First-principles data

N2TaTi [P321, no. 150] / PET-OMAD-S (machine-learned potential) / volume 10.7 Å³/atom